First-principles data

Crystal & Symmetry & System & observed & Theory & Remark & net magnetic moment μ [μB per atom] \\
\hline
KFePb2O6 & R3 & - & - & PBEsol & not the ground state & 0.27 \\
WNi & P4/mmm, #123 & at the lattice parameters of WIr & - & LDA & - & 0.00 \\
full-Heusler MnRh2Sb & Fm-3m, #225 & - & - & LDA (VWN) & - & 1.16 \\
Fe5Ge & P-3m1, #164 & - & - & HSE06 & - & 2.36 \\
CrAu2Pd & P4/mmm, #123 & - & - & PBEsol & - & 1.03 \\
Mg2MnHgTe4 & P3m1, #156 & at the lattice parameters of Mg2CdHgTe4 & - & r2SCAN+rVV10 & - & 0.62 \\
Co3Si2 & R-3m, #166 & - & - & r2SCAN & - & 0.33 \\
CrMoCo8 & P4/m & - & - & BEEF-vdW & doubtful & 0.85 \\
MoFe2ScN & P4/mmm, #123 & - & - & HSE06 & not the ground state & 0.85 \\
Rb2NiO2 & I4/mmm, #139 & - & - & r2SCAN & - & 0.40 \\
full-Heusler MnRh2Ti & - & at the lattice parameters of MnRh2Ga & - & HSE06 & - & 1.25 \\
FeCo2Pt & P4/mmm & - & - & r2SCAN & - & 1.80 \\
NbW3TiC5 & P3m1, #156 & - & - & r2SCAN & - & 0.04 \\
Pd2FeAu & P4/mmm, #123 & - & - & PBEsol+SOC & - & 0.90 \\
MgVO3 & Cmcm & +1.6% biaxial strain in the (100) plane & - & r2SCAN & - & 0.20 \\
D03 triiron aluminide & - & (111) biaxial strain, ε = +2.4% & unstrained Fe3Al (Fm-3m): saturation moment per atom = 1.3 μB & LAK & - & 2.04 \\